Relaxed structures from a DFT study of the aqueous oxidation of the Si-Si bond of SiH2(OH)-SiH3 (a cluster model of silicon) by H2O2 with NH3; 3 further explicit waters, its parts already together, multistep oxidation

They can include metastable forms and fragments. Learned potentials proposed many of the starting structures.

The reactants' complex (17 H, 1 N, 6 O and 2 Si atoms, singlet), relaxed in B3LYP-D4 in a continuum of water:
26
pbc="F F F"
O -0.805 0.425 0.41
Si -1.795 1.621 0.87
Si -1.27 3.667 -0.186
O 0.058 -3.472 1.056
O 0.397 -3.262 -0.331
N 1.424 0.711 -1.025
O 2.699 -1.76 -0.488
O -1.482 -1.584 -1.119
O 0.558 -1.069 2.084
H 1.983 1.511 -0.712
H -3.229 1.32 0.559
H -1.747 1.861 2.348
H -2.174 4.766 0.258
H 0.129 4.092 0.111
H -1.387 3.564 -1.669
H 0.514 0.651 -0.457
H -0.351 -2.674 -0.665
H 0.039 -0.459 1.471
H 1.209 0.83 -2.02
H 1.967 -0.172 -0.889
H 3.251 -2.136 -1.19
H 1.905 -2.348 -0.44
H -2.375 -1.878 -0.885
H -1.293 -0.79 -0.524
H 1.487 -0.827 1.956
H 0.287 -2.588 1.476

The products' complex (17 H, 1 N, 6 O and 2 Si atoms, singlet), relaxed in B3LYP-D4 in a continuum of water:
26
pbc="F F F"
O 0.395 -0.281 -1.031
Si 1.515 -1.212 -1.697
Si 2.628 -2.16 1.06
O -3.001 1.303 0.129
O 2.335 -2.102 -0.555
N -1.472 -1.03 0.732
O -1.208 2.738 1.683
O -1.487 1.174 -2.206
O 1.054 1.48 0.833
H -2.432 1.889 0.683
H 0.946 -2.217 -2.638
H 2.55 -0.422 -2.422
H 3.536 -1.059 1.468
H 3.273 -3.46 1.363
H 1.363 -2.049 1.829
H -2.557 1.306 -0.753
H -2.175 -0.265 0.631
H -1.907 -1.937 0.538
H -1.1 -1.036 1.687
H -0.685 -0.83 0.032
H -0.36 2.334 1.363
H -1.138 3.679 1.463
H -0.756 0.599 -1.833
H -1.885 0.649 -2.917
H 1.727 2.072 0.467
H 0.839 0.835 0.094

An intermediate (17 H, 1 N, 6 O and 2 Si atoms, singlet), relaxed in B3LYP-D4 in a continuum of water:
26
pbc="F F F"
O -3.378 -2.493 -0.272
Si -2.068 -1.295 -0.265
Si -0.783 -2.321 -1.963
O -0.725 0.089 -0.08
O -0.596 0.843 -1.318
N 1.764 -0.643 0.734
O 1.809 2.132 -1.046
O 1.909 2.051 1.701
O -0.787 1.866 1.917
H -3.106 -3.384 -0.005
H -3.02 -0.22 -0.663
H -1.666 -1.51 1.163
H -0.864 -3.811 -1.871
H 0.671 -1.984 -1.949
H -1.28 -1.986 -3.332
H 0.787 -0.439 0.369
H 0.282 1.294 -1.209
H 1.748 -1.447 1.369
H 2.398 -0.843 -0.046
H 2.086 0.204 1.238
H 1.926 2.247 -0.073
H 1.744 3.03 -1.403
H 0.936 2.102 1.894
H 2.348 2.652 2.32
H -0.852 1.219 1.159
H -1.284 2.647 1.631
